Calculations on 4H-SiC(11-20), clean before adsorbing 14.9 O nm⁻² (surface area of 1.07 nm² per cell) with r2SCAN+rVV10 (remark: a lower structure may exist; a rebuilt layer, which a real surface needn't reach; from a provisional projection) yield a mean ICOHP for O-Si pairs where the added O binds to 2 Si of -8.76 eV and a mean ICOBI per O–Si bond, added O with 2 Si neighbors of 0.77.
With r2SCAN+rVV10, we obtain for O-covered buckled-dimer Si0.5Ge0.5(100)-p(2×2) (6.5 O per nm², starting from the bare surface) (surface area of 1.23 nm² per cell) (remark: a rebuilt layer, which a real surface needn't reach; from a provisional projection; one random arrangement of the alloy) an avg. O-Si ICOHP (added O bonded to 2 Si, ≥1 of them over 0.6 Å above it) of -8.46 eV and a mean ICOBI per O–Si bond for added O coordinated to 2 Si and lying more than 0.6 Å below at least one of them of 0.74.